First-principles data

We ran DFT-HSE06 on a neutral Sn vacancy in a sheet of ZrTi2Sn2Se10 (30-atom cell) (remark: doubtful) and found that its vacuum work function is 6.08 eV.
We ran DFT-r2SCAN on a (110) slab of cadmium germanium nitride (CdGeN2) [I-42d, no. 122] (3.5 Å film) and found that its ionisation energy is 5.48 eV.
We ran DFT-PBEsol on FePd2S2 [Ibam, no. 72] and found that its heat of formation is -0.44 eV per atom.
We ran BEEF-vdW on a neutral Y vacancy in YZnGa2 [P4/mmm, no. 123] (32-atom cell, from the pure elements) (remark: doubtful: it includes the strain energy of another functional's geometry) and found that its formation enthalpy is 2.76 eV.
We ran DFT-HSE06 on a Sc6Sn2O(0001) slab [P-3m1, no. 164] (15.3 Å film) and found that its vacuum work function is 3.88 eV.
We ran SevenNet-0 (machine-learned potential) on Sn2SbTe3Se [C2, no. 5] and found that its heat of formation is -0.23 eV per atom.
We ran r2SCAN+SOC on a ZrInSeS(11-20) slab [R3m, no. 160] (5.4 Å film) and found that its surface energy σ is 0.54 J/m².
We ran MS1 on Zr3Fe [Cmcm, no. 63] and found that its average DOS within approximately ±0.4 eV of the Fermi level is 1.208 states/eV per atom.
We ran DFT-r2SCAN on a neutral Se interstitial in Sc6BSe5 [C2/m, no. 12] (36-atom cell, from the pure elements) and found that its formation enthalpy is 2.16 eV.
When a neutral Mg vacancy in Mg2Rh5CoB2 [P4/mbm, no. 127] (40-atom cell) is calculated with DFT-PBEsol, the average DOS within approximately ±0.4 eV of the Fermi level is 0.613 states/eV per atom, the spin polarisation in the vicinity of the Fermi level is -31.13 %, the total magnetization of the cell is 10.94 μB and the largest local magnetic moment (spin contribution) is 2.039 μB.
We ran DFT-HSE06 on a neutral Sc-on-Ni antisite in ScCo2NiC [P4/mmm] (30-atom cell, from the pure elements) (remark: doubtful: it includes the strain energy of another functional's geometry) and found that its formation enthalpy is 0.14 eV.
We ran DFT-PBEsol on a F dopant on a C site (site 6 of 6) in Si2C3 [Cm, no. 8] (1 in 30) and found that its total magnetization of the cell is 1 μB and its largest local magnetic moment (spin contribution) is 0.236 μB.